DFT results

Calculations on Ta<sub>6</sub>S (P-1, No. 2) (structure optimized with r2SCAN, axes chosen so that b > c > a) with HSE06 yield a product ρλ of resistivity and mean free path (constant mean free path, from the conductivity's mean over directions) of 35.8 ×10⁻¹⁶ Ω m².